tetragonal Zr2Ir(101) slab (I4/mcm, tetragonal), film thickness 4.3 Å
functional: r²SCAN
electronic density of states near the Fermi level (within about 0.2 eV): 1.135 states/eV per atom